With r²SCAN+rVV10//rev-vdW-DF2, we obtain for CH3CH(CH3)CH3 adsorbed on Al/Cu-terminated θ-CuAl2 (101) slab (remark: the same calculation in rev-vdW-DF2 missed its lab check on binding energies) a harmonic Gibbs free energy of adsorption at 10 Pa and 200 °C of 0.74 eV, a harmonic Gibbs free energy of adsorption at 10 Pa and 300 °C of 0.95 eV and a harmonic Gibbs free energy of adsorption at 10 Pa and 400 °C of 1.16 eV. With HSE06 ΔSCF on r²SCAN+rVV10 geometries, we obtain for a Cl atom (bonded to Si; one of 3 alike) of intact adsorbed Si2Cl6 on amorphous HfO2 with 6.7 OH groups/nm² (coverage 0.84 per nm²) (remark: its lab check passed, but had no case like this; one small patch, and a learned potential made the glass; at best metastable, as a reacted form is lower) a binding energy E_b of the chlorine 2p3/2 level with respect to the vacuum level of the surface without adsorbates (calibrated to one measured line) of 203.89 eV. With PBEsol ΔSCF on r²SCAN+rVV10 geometries, we obtain for an O atom (bonded to C) of intact adsorbed CO on pristine Co(0001) (coverage 1.19 per nm²) an E_B(O 1s) (E_F = 0, calibrated to one experimental line) of 530.76 eV. With r²SCAN-D4//ωB97X-D3(BJ), we obtain for the gas-phase ion-pair formation e⁻ + HfF(NMe2)2 → HfF(NMe2)⁻ + NMe2⁺ (rearranged) + e⁻ (remark: not checked against measurements) a thermochemical threshold at 0 K of 9.46 eV. Calculations on an F atom (bonded to Si) of intact adsorbed SiF2 on bare C54-TiSi2(001) (coverage 0.64 per nm²) with PBEsol ΔSCF on r²SCAN+rVV10 geometries (remark: its lab check passed, but had no case like this; the thin slab distorts; the surface is metastable, as it has a lower form; a bond of the surface opens) yield an E_B(F 1s) (E_F = 0, calibrated to one experimental line) of 685.95 eV. Calculations on diffusion of the interstitial C along the coincidence interface of Si-terminated NiSi2(111) with Ti-terminated TiN(111) (matched at 7:12 surface cells, rotated by 10.9°, TiN strained by -2.8% and -2.8%) with r²SCAN (remark: this method missed its lab check; an idealized interface) yield an energy change on moving the defect from bulk NiSi2 to the boundary (negative if energetically favourable) of -2.39 eV. Calculations on EtSH adsorbed on fluorinated anatase TiO2(001), with 4.7 terminal F per nm² (coverage 0.78 per nm², intact) with HSE06-D3//r²SCAN+rVV10 (remark: not checked against measurements; the real surface's reconstruction is left out) yield an electronic adsorption energy ΔE_ads, exothermic negative of -0.85 eV. With rev-vdW-DF2//r²SCAN+rVV10, we obtain for the reaction O-AlMe(OiPr)* + OH → O-Al(OH)(OiPr)* + Me (ligand's substitution by a radical; following O-H* + AlMe2(OiPr) → O-AlMe(OiPr)* + CH4; the grafted Al is bonded to one O and one OH of the surface) on α-cristobalite SiO2(101) with 4.9 single silanols per nm² (1.63 nm² cell) (remark: not checked against measurements; a barrierless path may exist; the saddle may be that of another motion) an apparent barrier referenced to separated reactants of -1.50 eV and a reverse reaction barrier relative to the adsorbed product state of 0.85 eV. Calculations on Lu2Ni2Al (space group Immm) ((100) top surface, current along [010], single crystal with fully diffuse surfaces) with r²SCAN + a Boltzmann size-effect model (remark: not checked against measurements; its bulk resistivity comes from a calculation that missed its lab check) yield an electrical resistivity as a 5 nm thin film at 295 K of 79.7 micro-ohm cm, an electrical resistivity as a 10 nm thin film at 295 K of 63.7 micro-ohm cm and an electrical resistivity as a 20 nm thin film at 295 K of 54.1 micro-ohm cm. With PBEsol ΔSCF on r²SCAN+rVV10 geometries, we obtain for a C atom (bonded to H and 2 C; C-C 1.38 to 1.41 Å) of intact adsorbed Pt(MeCp)Me3 on bare GaN(10-10) (coverage 1.01 per nm²) (remark: its lab check passed, but had no case like this; partly dissociated, with a bond stretched by over 18%; at best metastable, as a reacted form is lower) a binding energy E_b of the carbon 1s level with respect to the vacuum level of the surface without adsorbates (calibrated to one measured line) of 289.10 eV. With a mean-field microkinetic model on optB88-vdW//rev-vdW-DF2 (worse than guessing on published processes), we obtain for Mo-on-Mo(111) thermal ALD with (C5H5)Mo(CO)2NO dosed before H2O in each cycle (doses: 10 Pa for 2 s then 100 Pa for 10 s, with 5 s purges) (remark: this model missed its lab check; the precursor already loosens a ligand as it lands; the model has no sink for the precursor's carbon, so any that stays limits growth; saturation is unsure, as dense layers rebuild the surface; self-limited growth, with solid MoO2 favoured) a net Mo growth per cycle at 200 °C of 0.60 atoms/nm² and a net Mo growth per cycle at 300 °C of 5.5 atoms/nm². With r²SCAN+rVV10, we obtain for the reaction SnH3* + H* → SnH2* + H2(g) (elimination from an adsorbed fragment; the group's H leaves with the other site's H) at two bonded surface atoms (Si-SnH3 and Si-H) on Si(110) slab with the remaining surface sites capped by H atoms (1.25 nm² cell) (remark: its k-points omit Γ, so the gap may be too wide) a vacuum-aligned highest occupied eigenvalue of the initial slab of -5.36 eV and a slab ε_LUMO referenced to the vacuum level (before reaction) of -3.30 eV. Calculations on conversion of surface-bound cyclo[CCCH2CH2CCCH2CH2] to cyclo[CCCH2CH2CCCH2CH] by O adatoms, with OH* as co-product, on Ir(100) with harmonic transition-state theory on r²SCAN+rVV10//rev-vdW-DF2 (remark: the same calculation in rev-vdW-DF2 missed its lab check on barriers) yield a lg(k_f/s⁻¹) at 200 °C, site-normalised, unit coverages of 3.0, a lg(k_f/s⁻¹) at 300 °C, site-normalised, unit coverages of 4.8, a lg(k_f/s⁻¹) at 400 °C, site-normalised, unit coverages of 6.0 and a log10 of the reverse rate constant in s⁻¹ at 300 °C, per site at unit coverages of 2.0. With r²SCAN, we obtain for the Al-Ca pair (AlGa–CaGa) in monoclinic gallium(III) oxide (charge -1, on the Ga site with 6 O at 1.94 to 2.07 Å) a Q_O (Bader, single atom at r = 3.2 Å from the defect centre) of -1.39 e, a Q_O (Bader, single atom at r = 3.3 Å from the defect centre) of -1.38 e, an average net Bader charge of 2 oxygen atoms at a distance of 3.6 Å from the defect centre of -1.33 e, a Q_Ga (Bader, single atom at r = 4.1 Å from the defect centre) of 2.00 e, a Q_Ga (Bader, single atom at r = 4.5 Å from the defect centre) of 1.99 e and a Q_Ga (Bader, single atom at r = 4.6 Å from the defect centre) of 2.00 e. With r²SCAN+rVV10, we obtain for a single Mn atom adsorbed on the Cu(110) surface at a biaxial tensile strain of 3% a shortest interatomic distance to Cu at the top of the lowest hopping barrier of 2.40 angstrom, a perpendicular height at the transition state for the most favourable hop, referenced to the clean surface's highest atom of 1.22 angstrom, a Bader charge at the transition state for the most favourable hop of 0.61 e and a Hirshfeld spin moment (absolute value) of the diffusing adatom at the top of the lowest hopping barrier of 4.65 μB. Calculations on a zero-bias junction of w-Al0.67Sc0.33N(0001) with Ti-terminated TiN(111) on both sides (8 cation planes thick, ordered alloy with zigzag chains of the rarer cation, rock-salt TiN strained to fit the film, abrupt single-domain model, polarized from bottom to top, with one N vacancy in the layer of cation plane 2 from the bottom, one per 55 Å², neutral cell, planes counted from the interface that the polarization points away from) with r²SCAN+rVV10 (remark: not checked against measurements; the electrode is strained by up to 5.6%) yield a defect-induced band-edge shift in cation plane 1 (referenced to E_F) of -0.08 eV, a defect-induced band-edge shift in cation plane 2 (referenced to E_F) of -0.48 eV, a defect-induced band-edge shift in cation plane 3 (referenced to E_F) of -0.36 eV, a defect-induced band-edge shift in cation plane 4 (referenced to E_F) of -0.31 eV, a defect-induced band-edge shift in cation plane 5 (referenced to E_F) of -0.24 eV and a defect-induced band-edge shift in cation plane 6 (referenced to E_F) of -0.16 eV.